Formula	Space group	Case	Functional	Remark	Result
Gd2Sn2O7	Fd-3m	Ge substituting for Sn, 1 in 8	GGA-PBEsol	-	lattice constant a 10.40 Å; mean distance from the doped site to its 6 nearest neighbours 1.929 Å; change in volume per atom -1.613 %
AlGe2LaTi	No. 119	W_Ti, on 1 of 5 sublattice sites	r2SCAN meta-GGA	-	lattice constant a 4.085 Å; lattice constant c 12.09 Å; mean distance from the doped site to its 8 nearest neighbours 2.720 Å; change in volume per atom -0.745 %
RuIr7	Fm-3m	Ni substituting for Ir (next to 12 Ir), 1 in 28	r2SCAN meta-GGA	-	lattice constant a 7.655 Å; mean distance from the doped site to its 12 nearest neighbours 2.700 Å; change in volume per atom -0.670 %
Mo3Nb2Ta	No. 35	-	r2SCAN meta-GGA	-	lattice constant a 3.212 Å; lattice constant b 4.613 Å; lattice constant c 13.53 Å; density 10.85 g/cm³; mean distance to the nearest neighbour 2.730 Å; shortest distance between two atoms 2.676 Å
hexagonal O3TiZn	-	Ga_Zn, on 1 of 8 sublattice sites	r2SCAN meta-GGA	-	lattice constant a 5.068 Å; lattice constant c 13.85 Å; mean distance from the doped site to its 6 nearest neighbours 2.024 Å; change in volume per atom -0.315 %
O4SrY2	No. 63	Na_Sr, doped with 16.7% sodium	r2SCAN meta-GGA	-	lattice constant a 3.364 Å; lattice constant b 11.18 Å; lattice constant c 11.03 Å; mean distance from the doped site to its 6 nearest neighbours 2.648 Å; change in volume per atom -0.340 %
Cu6O8Sc	No. 225	-	r2SCAN meta-GGA	-	lattice constant a 9.079 Å
L12 Pt3Sn	-	Cu_Sn, doped with 12.5% copper	r2SCAN meta-GGA	-	lattice constant a 4.005 Å; mean distance from the doped site to its 12 nearest neighbours 2.789 Å; change in volume per atom -1.500 %
Al8CoLa2	No. 123	-	r2SCAN meta-GGA	-	lattice constant a 4.331 Å; lattice constant c 11.54 Å
SrV3O7	Pmmn	P substituting for O (2-fold site), 1 in 28	HSE06 hybrid DFT	-	lattice constant a 5.278 Å; lattice constant b 10.39 Å; lattice constant c 5.728 Å; mean distance from the doped site to its nearest neighbour 2.012 Å; change in volume per atom 2.081 %
PPdTi	No. 62	-	GGA-PBEsol	-	lattice constant a 6.233 Å; lattice constant b 3.687 Å; lattice constant c 7.287 Å; density 7.347 g/cm³; mean distance to the nearest neighbour 2.421 Å; shortest distance between two atoms 2.347 Å
Ge4NiPtZr2	No. 6	Ga_Ge (next to 2 Ni and 1 Pt), on 1 of 16 sublattice sites	GGA-PBEsol	-	lattice constant a 5.622 Å; lattice constant b 3.795 Å; lattice constant c 6.368 Å; mean distance from the doped site to its 3 nearest neighbours 2.526 Å; change in volume per atom -0.094 %
Pd4BiSe	C2/m	Pt substituting for Pd (next to 1 Bi, 7 Pd and 3 Se), 1 in 16	r2SCAN meta-GGA	-	lattice constant a 7.393 Å; lattice constant b 16.10 Å; lattice constant c 4.611 Å; mean distance from the doped site to its 11 nearest neighbours 2.842 Å; change in volume per atom 0.173 %
AgAlS2	No. 156	Ti_Ag, on 1 of 9 sublattice sites	HSE06 hybrid DFT	-	lattice constant a 3.512 Å; lattice constant c 6.896 Å; mean distance from the doped site to its 4 nearest neighbours 2.634 Å; change in volume per atom 0.150 %
Cl9Nb2S4Tl5	No. 71	Cd_Tl (6-fold site), on 1 of 10 sublattice sites	r2SCAN meta-GGA	-	lattice constant a 7.121 Å; lattice constant b 8.965 Å; lattice constant c 16.18 Å; mean distance from the doped site to its 6 nearest neighbours 2.709 Å; change in volume per atom -3.311 %
B3Nb	No. 15	Ta_Nb, doped with 25% tantalum	r2SCAN meta-GGA	-	lattice constant a 5.345 Å; lattice constant b 3.078 Å; lattice constant c 16.80 Å; mean distance from the doped site to its 12 nearest neighbours 2.436 Å; change in volume per atom -0.257 %
hcp Ru	P63/mmc	Zr substituting for Ru, 1 in 36	r2SCAN meta-GGA	-	lattice constant a 2.715 Å; lattice constant c 4.286 Å; mean distance from the doped site to its 12 nearest neighbours 2.742 Å; change in volume per atom 1.442 %
MnAu2Al	P4/mmm	-	r2SCAN meta-GGA	not the ground state	lattice constant a 4.439 Å; lattice constant c 3.296 Å
Ni3Sn	No. 139	Bi_Sn, on 1 of 8 sublattice sites	r2SCAN meta-GGA	-	lattice constant a 3.769 Å; lattice constant c 7.143 Å; mean distance from the doped site to its 12 nearest neighbours 2.654 Å; change in volume per atom 0.946 %
CuGe2Ta	No. 129	-	r2SCAN meta-GGA	-	lattice constant a 3.671 Å; lattice constant c 8.939 Å
Bi2In2Se5	No. 164	Ga_In, on 1 of 14 sublattice sites	rVV10	-	lattice constant a 4.231 Å; lattice constant c 16.58 Å; change in volume per atom 0.276 %
Hf5N7NbTi	No. 160	Sn_Hf (site 4 of 5), doped with 6.67% tin	r2SCAN meta-GGA	-	lattice constant a 3.180 Å; lattice constant c 54.60 Å; mean distance from the doped site to its 6 nearest neighbours 2.386 Å; change in volume per atom 1.640 %
Al2As2B5N5	No. 160	P_N (site 4 of 5), doped with 20% phosphorus	r2SCAN+rVV10	-	lattice constant a 2.904 Å; lattice constant c 60.42 Å; mean distance from the doped site to its 4 nearest neighbours 1.860 Å; change in volume per atom 10.64 %
CNTa2	No. 187	Si_C, on 1 of 8 sublattice sites	r2SCAN meta-GGA	-	lattice constant a 3.019 Å; lattice constant c 11.62 Å; mean distance from the doped site to its 6 nearest neighbours 2.396 Å; change in volume per atom 3.178 %